Computed values

Formula; Symmetry; Theory; Result
Ho3Ga4; Immm; r2SCAN+rVV10; "shear elastic modulus 55 GPa; Young's modulus E 135 GPa"
triclinic La₂W₂O₉; -; r²SCAN; "mass per unit volume 7.47 g/cm^3; ΔE vs. competing phases -24 meV atom⁻¹; cohesive energy 6.83 eV per atom"